Computed values

amorphous Sb41Se50Te9 / r2SCAN with HSE06's shift (remark: a learned potential made the glass; this method failed a lab check: Tauc gap, between like materials) / theoretical band gap energy by the Tauc method: 1.12 eV
amorphous Si57B31Al12 oxynitride with 57% N / r2SCAN with HSE06's shift (remark: a learned potential made the glass) / theoretical band gap energy by the Tauc method: 5.00 eV / index of refraction (n) for 633 nm light: 1.784
Si₀.₀₉Sb₀.₅₂S₀.₃₉ glass / r2SCAN with HSE06's shift (remark: a learned potential made the glass; this method failed a lab check: Tauc gap, between like materials) / theoretical band gap energy by the Tauc method: 0.669 eV
Ge₀.₃₂Se₀.₆₈ glass / r2SCAN with HSE06's shift (remark: a learned potential made the glass; this method failed a lab check: Tauc gap, between like materials) / theoretical band gap energy by the Tauc method: 1.36 eV
S₀.₄Se₀.₄As₀.₂ glass / r2SCAN with HSE06's shift (remark: a learned potential made the glass; this method failed a lab check: Tauc gap, between like materials) / theoretical band gap energy by the Tauc method: 1.75 eV
amorphous Al47Hf36W17 oxide / r2SCAN with HSE06's shift (remark: a learned potential made the glass) / theoretical band gap energy by the Tauc method: 4.07 eV / index of refraction (n) for 633 nm light: 1.940
Ti₀.₆₁Pb₀.₃₉O₁.₆₁ glass / r2SCAN with HSE06's shift (remark: a learned potential made the glass) / theoretical band gap energy by the Tauc method: 3.67 eV / index of refraction (n) for 633 nm light: 2.356
BAlSiOxNy glass (B:Al:Si = 43:33:24, O:N = 65:35) / r2SCAN with HSE06's shift (remark: a learned potential made the glass) / theoretical band gap energy by the Tauc method: 5.26 eV / index of refraction (n) for 633 nm light: 1.684
As₀.₄Sb₀.₃Te₀.₃ glass / r2SCAN with HSE06's shift (remark: a learned potential made the glass; this method failed a lab check: Tauc gap, between like materials) / theoretical band gap energy by the Tauc method: 0.471 eV
Zr₀.₅Bi₀.₄Ti₀.₁O₁.₈ glass / r2SCAN with HSE06's shift (remark: a learned potential made the glass) / theoretical band gap energy by the Tauc method: 3.66 eV / index of refraction (n) for 633 nm light: 2.312
Ge₀.₂As₀.₄₁Te₀.₃₉ glass / r2SCAN with HSE06's shift (remark: a learned potential made the glass; this method failed a lab check: Tauc gap, between like materials) / theoretical band gap energy by the Tauc method: 0.622 eV
Ti₀.₆₉Bi₀.₂₆La₀.₀₅O₁.₈₄₅ glass / r2SCAN with HSE06's shift (remark: a learned potential made the glass) / theoretical band gap energy by the Tauc method: 3.69 eV / index of refraction (n) for 633 nm light: 2.384
amorphous Sb40Ge8Se52 / r2SCAN with HSE06's shift (remark: a learned potential made the glass; this method failed a lab check: Tauc gap, between like materials) / theoretical band gap energy by the Tauc method: 0.936 eV
Sb₀.₄₉Se₀.₅₁ glass / r2SCAN with HSE06's shift (remark: a learned potential made the glass; this method failed a lab check: Tauc gap, between like materials) / theoretical band gap energy by the Tauc method: 0.923 eV
HfOxNy glass (O:N = 50:50) / r2SCAN with HSE06's shift (remark: a learned potential made the glass) / theoretical band gap energy by the Tauc method: 3.17 eV / index of refraction (n) for 633 nm light: 2.496
Ge₀.₂₁Sb₀.₁₅Te₀.₄₅Se₀.₁₉ glass / r2SCAN with HSE06's shift (remark: a learned potential made the glass; this method failed a lab check: Tauc gap, between like materials) / theoretical band gap energy by the Tauc method: 0.777 eV